When the (112) surface plane of Sr6In2NF (#139) is calculated with DFT-r2SCAN, the surface formation energy is 0.65 J/m^2.

We ran DFT-r2SCAN on the (100) surface plane of Cu4In4PTe7 (#216) and found that its surface formation energy is 0.48 J/m^2.

When the (01-12) surface of ScVO3 (R-3) is calculated with DFT-r2SCAN, the surface formation energy is 1.27 J/m^2.

We ran DFT-r2SCAN on the (001) surface plane of Hf3ZrO8 (hafnium zirconium oxide) (#1) and found that its surface formation energy is 1.65 J/m^2.

When the (103) surface of Y2Pd5Si2 (P4/mmm) is calculated with DFT-r2SCAN, the surface formation energy is 1.45 J/m^2.

When the (102) surface plane of Na6(BO4)(BO3) (#4) is calculated with DFT-r2SCAN, the surface formation energy is 0.55 J/m^2.

When the (0001) surface of Ca2AuO2Cl (R-3m) (another cut) is calculated with DFT-r2SCAN (remark: may be polar), the surface formation energy is 1.76 J/m^2.

We ran r²SCAN+rVV10 on the (40-1) surface plane of TaOBr3 (#12) and found that its surface formation energy is 0.14 J/m^2.

When the (011) surface plane of CaNd2Os3Si9 (calcium neodymium osmium silicide) (#42) is calculated with DFT-r2SCAN, the surface formation energy is 1.47 J/m^2.

We ran DFT-PBEsol on the (10-14) surface plane of Th2GeTe (#166) and found that its surface formation energy is 0.84 J/m^2.

We ran r²SCAN+rVV10 on the (100) surface plane of Na2Mo3Te4 (sodium molybdenum telluride) (#2) (remark: may be polar) and found that its surface formation energy is 0.52 J/m^2.

We ran DFT-r2SCAN on the (001) surface plane of GdAg4Ir3(SO4)8 (#12) (remark: may be polar) and found that its surface formation energy is 0.60 J/m^2.

When the (10-2) surface plane of Ti2GeSeS4 (#11) is calculated with DFT-r2SCAN, the surface formation energy is 0.10 J/m^2.

When the (100) surface plane of Cu2NS4 (#12) is calculated with r²SCAN+rVV10, the surface formation energy is 0.07 J/m^2.

When the (011) surface of Li2ZrSnS4 (P2/c) is calculated with r²SCAN+D3, the surface formation energy is 0.47 J/m^2.

We ran DFT-r2SCAN on the (22-1) surface of LiBTeO5 (Cc) (remark: may be polar) and found that its surface formation energy is 1.07 J/m^2.

When the (01-13) surface plane of Ga23Si2As12P11 (#156) is calculated with DFT-r2SCAN (remark: may be polar), the surface formation energy is 0.88 J/m^2.

We ran DFT-r2SCAN on the (01-12) surface of Ca4Ga6O12(O2) (R3m) (remark: may be polar) and found that its surface formation energy is 1.44 J/m^2.

When the (110) surface of Cd14SiTe16 (I-42m) is calculated with r²SCAN+rVV10, the surface formation energy is 0.37 J/m^2.

When the (001) surface plane of W2Re3O2N8H5 (#1) is calculated with r²SCAN+rVV10, the surface formation energy is 1.12 J/m^2.

We ran DFT-r2SCAN on the (0001) surface plane of Mn2Rh3Sb (manganese rhodium antimonide) (#164) and found that its surface formation energy is 1.54 J/m^2.

We ran DFT-r2SCAN on the (20-1) surface plane of ScZr2Ni2 intermetallic (#12) (NM calculation) and found that its surface formation energy is 1.67 J/m^2.

When the (0001) surface of In2Ta3S6 (P-62m) is calculated with r²SCAN+rVV10, the surface formation energy is 0.16 J/m^2.

We ran DFT-r2SCAN on the (10-1) surface plane of BeSiAs2 (#4) and found that its surface formation energy is 0.79 J/m^2.